Simulation summary

RPBE//r2SCAN+rVV10 gives the etch step (*Ge)2SiCl2 + Cl2(g) → (*Ge)SiCl3 + *GeCl (Cl2 breaking the Si-Ge back bond; once the site has reacted with 1 Cl2; Ge in place of two of the site's Si neighbours) on Si(100)-(2×1), with one Cl on each dimer atom (1.18 nm² cell) (remark: r2SCAN+rVV10 missed its lab check on barriers; a lower path may exist; includes the strain of a crowded layer) a ΔE‡ relative to the adsorbed state of 1.12 eV, a ΔE_TS (relative to the separated reactants) of 1.23 eV, an E_a,rev of 2.60 eV and a maximum energy climb along the reaction path, from any state to a later one of 1.23 eV.

HSE06-D3(BJ)//r2SCAN+rVV10 with a ωB97M-V cluster correction predicts that the etch step (*O)SiF3 + HBr(g) → *OH + SiBrF3(g) (HBr breaking the last Si-O back bond; once the site has reacted with 2 HF) on SiO2 (amorphous, OH surface density 4.1/nm²) (initial coordination shell of the reacting Si: 3 F at 1.56, 1.57 and 1.57 Å plus 1 O at 1.60 Å, scissile bond 1.60 Å, supercell area 1.45 nm²) (remark: r2SCAN+rVV10 missed its lab check on barriers; a lower path may exist; one patch of a glass that a learned potential made; one site of one small amorphous model; the surface is metastable, as it has a lower form) has an intrinsic activation barrier (referenced to the adsorbed reactants) of 1.34 eV, a ΔE_TS vs. isolated reactants of 0.94 eV and a reverse activation barrier with respect to the adsorbed final state of 0.79 eV.

rev-vdW-DF2//r2SCAN+rVV10 gives the reaction SiH3CH3(g) → SiH2CH3* + H* (dissociative adsorption) at the two atoms of one dimer (bare Si and bare Si) on clean (2×1)-reconstructed Si0.5Ge0.5(001) under −2.0% epitaxial strain, matched to Si (surface supercell of 2.36 nm²) (remark: r2SCAN+rVV10 missed its lab check on barriers; one random arrangement of the alloy) a transition-state energy relative to the adsorbed state of 0.38 eV, an energy of the transition state above the separated reactants of -0.05 eV, a reverse reaction barrier of 1.96 eV and an overall barrier height, largest energy difference between any state and a later, higher one of 0.38 eV.